First-principles data

PET-OMat-S (machine-learned potential) gives ordered Mg0.5Hg0.5S0.75Se0.25 (R3m, no. 160) a lowest optical phonon at the zone centre (negative if imaginary) of 21.50 cm⁻¹.
SevenNet-l3i5 (machine-learned potential) predicts that SrCd5Bi4 (P-3m1) has a lowest optical phonon at the zone centre (negative if imaginary) of 13.60 cm⁻¹.
vdW-DF-cx gives tetragonal CHN a lowest optical phonon at the zone centre (negative if imaginary) of 235.9 cm⁻¹.
SevenNet-l3i5 (machine-learned potential) predicts that AuLiO4Sr2 (P4/mmm, no. 123) has a lowest optical phonon at the zone centre (negative if imaginary) of 80.51 cm⁻¹.
rev-vdW-DF2 predicts that ScHSSe (Cmc21) has a lowest optical phonon at the zone centre (negative if imaginary) of 67.55 cm⁻¹, an onset of strong absorption (10 per μm) of 2.006 eV, a reflectance at 589 nm of 31.05 %, a refractive index at 589 nm of 3.371, an extinction coefficient at 589 nm of 0.673 and a refractive index at 193 nm of 1.802.
PET-OMat-S (machine-learned potential) gives Co4Pt7 (P-1, no. 2) a lowest optical phonon at the zone centre (negative if imaginary) of 67.19 cm⁻¹.
WC predicts that AuO6Sb3 (P2/m, no. 10) has a lowest optical phonon at the zone centre (negative if imaginary) of 26.31 cm⁻¹.
HSE06 predicts that IrLiO6Pb2 (R3, no. 146) has a lowest optical phonon at the zone centre (negative if imaginary) of 106.4 cm⁻¹.